Calculated properties

compound & space group & case & method & result \\
\hline
Sr$_4$As$_2$ClBr & P2/m & P2/m order with 46% unlike pairs & DFT-HSE06 & volume 33 Å³ per atom \\
Cr3Si-type Ti$_3$Pt & - & - & DFT-r2SCAN & bulk modulus 170 GPa \\